DFT results

[Fe(C₂H₈NO)₂(OH)₂(H₂O)₂]3+ (solvent: water) (octahedral, sextet, ligand bound by 2 alcohol OH, protonated at amine N ×2 and coordinated alcohol O ×2; ligand, in any protonation state: ethanolamine) was studied in B3LYP-D4/C-PCM with no outer waters, where its shortest bond length from Fe to the ligand's alcohol OH equals 2.106 Å, its longest bond length from Fe to the ligand's alcohol OH equals 2.194 Å, its bond distance between iron and the hydroxyl oxygen equals 1.888 Å, its distance from Fe to the nearest coordinated water oxygen equals 2.118 Å and its maximum Fe–O(water) bond length equals 2.168 Å.